{"formula": "CuPt-type In0.5Al0.5P", "case": "(11-20)-oriented surface, 6.1 Å thin film", "xc": "DFT (PBEsol)", "electron affinity [eV]": 4.9}
{"formula": "BiSb3S3Te3", "case": "neutral S on the Te site (S_{Te}) (site 1 of 3) in a sheet, 20-atom supercell", "xc": "HSE06@PBE", "remark": "doubtful", "electron affinity [eV]": 4.7}
{"formula": "As4S2OSe3", "case": "isolated sheet", "xc": "DFT-LDA", "remark": "doubtful", "electron affinity [eV]": 4.5}
{"formula": "AlGa5N6", "sg": "P31m, trigonal", "case": "(10-10)-oriented surface, 9.6 Å thin film", "xc": "HSE06@PBE", "electron affinity [eV]": 3.6}
{"formula": "InGaAlAs3", "case": "(11-20) film, about 8 Å thick (on the ordered crystal's own axes), with N for the outermost As", "xc": "PBE+D3", "electron affinity [eV]": 4.1}
{"formula": "epsilon-GaTe", "case": "isolated sheet, number of layers: 2", "xc": "PBEsol+D3", "remark": "doubtful", "electron affinity [eV]": 3.8}
{"formula": "ordered Sn0.5Ge0.5S", "case": "isolated sheet", "xc": "r²SCAN+rVV10", "electron affinity [eV]": 3.8}
{"formula": "MgHg2Zn3O6", "sg": "C2, monoclinic", "case": "(100)-oriented surface, 5.1 Å thin film", "xc": "DFT (PBE)", "electron affinity [eV]": 4.1}